First-principles data

## θ-tantalum(III) nitride in P-6m2, hexagonal, neutral Ta-site vacancy, N-rich case, periodic cell with 36 atoms
PBEsol results
remark: doubtful: it includes the strain energy of another functional's geometry
formation energy: 1.0 eV

## GaInS3 in R3c, rhombohedral, neutral native S interstitial, relative to the pure elements, supercell of 30 atoms
PBE results
formation energy: 1.1 eV

## Sc2InAlN4 in Pmmm, neutral In vacancy, 32-atom cell, from the pure elements
revPBE results
remark: doubtful: it includes the strain energy of another functional's geometry
formation energy: 3.0 eV

## ReMoW2S8 in Pmm2, orthorhombic, neutral native Mo interstitial, relative to the pure elements, supercell of 24 atoms
PET-OMat-S (machine-learned potential) results
remark: doubtful: it includes the strain energy of another functional's geometry
formation energy: 2.2 eV

## ordered MgSn0.5Si0.5N2 in I-4, tetragonal, neutral Sn-on-Si antisite defect, relative to the pure elements, supercell of 40 atoms
PBE results
formation energy: 3.6 eV

## Ta2AgSb3 in P-4m2, tetragonal, neutral Sb-site vacancy (5-fold site), relative to the pure elements, supercell of 24 atoms
PBE results
remark: doubtful: it includes the strain energy of another functional's geometry
formation energy: 3.3 eV

## SnSi2Ge3 in P3m1, trigonal, neutral Ge-site vacancy (next to 4 Si), relative to the pure elements, supercell of 24 atoms
PET-MAD-S 1.6 (machine-learned potential) results
formation energy: 2.9 eV

## ordered Sn0.25Ge0.625Si0.125 in R3m, rhombohedral, neutral Si-site vacancy, relative to the pure elements, supercell of 32 atoms
PBEsol results
formation energy: 1.3 eV